Zr2Ti2BiSb (space group I4mm)
functional: HSE06
electronic density of states near the Fermi level (within about 0.2 eV): 0.482 states/eV per atom

LaNiCu$_{2}$ (space group R$\bar{3}$m, no. 166)
functional: WC
electronic density of states near the Fermi level (within about 0.2 eV): 0.823 states/eV per atom
average v$_{F}$: 2.998 10⁵ m/s

MgHg2Cl6 (space group C2/m)
functional: LDA+U
calculated bandgap energy: 2.1 eV

BaAgI5Br (space group P1)
functional: HSE06
bulk elastic modulus: 7 GPa

RhCu$_{4}$ (space group I4/m, no. 87)
functional: optB88-vdW
volume: 12 Å3/atom

Ba$_{4}$Pd$_{4}$TeSe$_{3}$ (space group Imm2, no. 44)
functional: PBEsol
frequency of the highest optical mode at Γ in the computed cell: 181.5 cm⁻¹
formation energy referenced to the P63/mmc phases of BaPdTe and BaPdSe: 7.623 meV per atom

HfZrRh$_{2}$As$_{2}$ (space group R3m, no. 160)
functional: PBEsol
remark: doubtful
static relative permittivity: 23

MoPtAl2 (space group P4/mmm)
functional: PBEsol
ΔE$_{f}$: -0.6 eV/atom

YPd$_{6}$Al (space group P4/mmm, no. 123)
functional: r2SCAN
ΔE$_{f}$: -0.7 eV/atom

Hf2TaMoC4 (space group I4/mmm)
functional: PET-OMat-S (machine-learned potential)
elastic stiffness constant C$_{44}$: 171.7 GPa
ν (Hill average): 0.216
polycrystalline longitudinal elastic wave velocity v$_{l}$: 6.580 km s⁻¹
transverse wave speed c$_{T}$ in a polycrystalline solid: 3.959 km s⁻¹
Debye temperature derived from elastic moduli: 576.1 K

Ca$_{3}$Ga$_{2}$O$_{6}$ (space group I4/mmm, no. 139)
functional: r2SCAN+D3(BJ)-ATM
lowest q = 0 optical phonon frequency ν$_{opt}$ (minus sign if imaginary): 92.22 cm⁻¹
⟨ε$_{∞}$⟩: 3.714
n$_{∞}$ (orientational average): 1.927
linear birefringence (e-ray index minus o-ray index): -0.044

Sc3Bi2Se (space group C2/m)
functional: HSE06
calculated bandgap energy: 0.0 eV

KCaBN$_{2}$ (space group I$\bar{4}$m2, no. 119)
functional: LDA
calculated bandgap energy: 1.3 eV

Sc4As3S (space group Cmmm)
functional: MACE-MPA-0 (machine-learned potential)
bulk elastic modulus: 83 GPa

BP (space group P63/mmc)
functional: HSE03
electronic density of states near the Fermi level (within about 0.2 eV): 0.212 states/eV per atom
average v$_{F}$: 12.10 10⁵ m/s

Nb3GaC2 (space group P63/mmc)
functional: PBEsol
lowest q = 0 optical phonon frequency ν$_{opt}$ (minus sign if imaginary): 63.94 cm⁻¹
basal-plane resistivity due to electron-phonon scattering at room temperature: 41.35 μΩ-cm
phonon-limited resistivity along the c axis at room temperature: 80.26 μΩ-cm
electron-phonon coupling constant λ: 0.439
electron mean free path λ (300 K): 5.667 nm